At the the study of adsorption in BEEF-vdW (on RPBE's structures) level, the (11-20) surface of Sc3MgNi4 (R-3m, No. 166) shows a σ(E_ads) of OH from the BEEF-vdW ensemble of 0.24 eV, a Bayesian error estimate σ for the adsorption energy of chlorine (BEEF-vdW) of 0.20 eV and a BEEF-vdW ensemble uncertainty in the adsorption energy difference between Cl and OH of 0.11 eV.

At the the study of adsorption in BEEF-vdW (on RPBE's structures) level, the (10-1) surface of PdIrO4 (P2/m, No. 10) (slab: large) shows a σ(E_ads) of OH from the BEEF-vdW ensemble of 0.22 eV.

At the the study of adsorption in BEEF-vdW (on RPBE's structures) level, the (130) surface of Ti6SiN4 (Cmcm) shows a σ(E_ads) of OH from the BEEF-vdW ensemble of 0.29 eV, a Bayesian error estimate σ for the adsorption energy of chlorine (BEEF-vdW) of 0.18 eV and a BEEF-vdW ensemble uncertainty in the adsorption energy difference between Cl and OH of 0.15 eV.

According to the study of adsorption in BEEF-vdW (on RPBE's structures), the (100) surface of GeIrO4 (Cmmm, No. 65) has a σ(E_ads) of OH from the BEEF-vdW ensemble of 0.18 eV, a σ(E_ads) of OOH from the BEEF-vdW ensemble of 0.35 eV and a BEEF-vdW error estimate for the adsorption energy of OH relative to that of OOH of 0.18 eV.

At the the study of adsorption in BEEF-vdW (on RPBE's structures) level, the (010) surface of Ti2AlB2 (Cmmm, No. 65) shows a σ(E_ads) of OH from the BEEF-vdW ensemble of 0.22 eV, a Bayesian error estimate σ for the adsorption energy of chlorine (BEEF-vdW) of 0.16 eV and a BEEF-vdW ensemble uncertainty in the adsorption energy difference between Cl and OH of 0.10 eV.

At the the study of adsorption in BEEF-vdW (on RPBE's structures) level, the (100) surface of Pd2AgAu3 (Amm2) (slab: large) shows a σ(E_ads) of OH from the BEEF-vdW ensemble of 0.24 eV, a σ(E_ads) of OOH from the BEEF-vdW ensemble of 0.39 eV and a BEEF-vdW error estimate for the adsorption energy of OH relative to that of OOH of 0.16 eV.